Calculated properties

formula, space group, method, result
K3Sr(PO4)2, C2/m, r²SCAN, hole mass (at 12° from [101]) 9.9 m_e; hole mass (along b) 15 m_e; hole mass (at 5° from [10−1]) 29 m_e
C14H15ClN4O, P-1, r2SCAN+rVV10, hole mass (at 14° from [01−1]) 9.9 m_e; hole mass (at 15° from [011]) 12 m_e; hole mass (at 17° from the normal to the bc plane) 15 m_e
Cu2FeGeS4, Pmn21, r²SCAN, hole mass (along a) 2.9 m_e; hole mass (along b) 4.3 m_e; hole mass (along c) 6.5 m_e
K3Er2SbTe6, C2/m, r2SCAN+rVV10, hole mass (at 2° from a) 0.78 m_e; hole mass (along b) 0.85 m_e; hole mass (at 2° from the normal to the ab plane) 12 m_e
trigonal Rb3HgGe2Br9, "P-3m1, trigonal", r2SCAN+rVV10, hole mass (in the ab plane) 0.49 m_e; hole mass (along c) 0.24 m_e
monoclinic C8H4N2O2, "P21/c, monoclinic", r2SCAN+rVV10, hole mass (along b) 1.1 m_e; hole mass (at 27° from [101]) 2.2 m_e; hole mass (along [10−1]) 9.1 m_e
triclinic C14H26CoO20S2, "P-1, triclinic", r2SCAN+U+rVV10, hole mass (at 15° from the normal to the ac plane) 2.6 m_e; hole mass (at 15° from a) 9.3 m_e
orthorhombic Mg3ZnO4, "Cmmm, orthorhombic", r²SCAN, hole mass (along a) 2.3 m_e; hole mass (along c) 4.2 m_e; hole mass (along b) 4.7 m_e
CsCmW2O8, C2/c, r²SCAN, hole mass (along a) 10 m_e; hole mass (along b) 18 m_e; hole mass (normal to the ab plane) 32 m_e
hexagonal CaIn2P2, "P63/mmc, hexagonal", r²SCAN, hole mass (in the ab plane) 0.78 m_e; hole mass (along c) 0.091 m_e
monoclinic ScRhCl6, "C2, monoclinic", r2SCAN+rVV10, hole mass (at 3° from c) 2.4 m_e; hole mass (at 3° from the normal to the bc plane) 3.5 m_e; hole mass (along b) 7.9 m_e
orthorhombic YAuSe2, "Ama2, orthorhombic", r²SCAN, hole mass (along c) 0.16 m_e; hole mass (along a) 1.2 m_e; hole mass (along b) 2.7 m_e
tetragonal FeAuO4, "I41md, tetragonal", r2SCAN+U, hole mass (in the ab plane) 1.5 m_e; hole mass (along c) 2.5 m_e
triclinic TlFeBr5, "P-1, triclinic", r2SCAN+U+rVV10, hole mass (at 18° from [110]) 3.4 m_e; hole mass (at 21° from [1−11]) 6.3 m_e; hole mass (at 16° from the normal to the ab plane) 8.9 m_e
BaBiZnF7, P21/c, r²SCAN, hole mass (at 6° from c) 6.2 m_e; hole mass (along b) 8.7 m_e; hole mass (at 6° from the normal to the bc plane) 28 m_e
Mg2OSe, Pmmn, r²SCAN, hole mass (along a) 0.23 m_e; hole mass (along b) 9.6 m_e; hole mass (along c) 11 m_e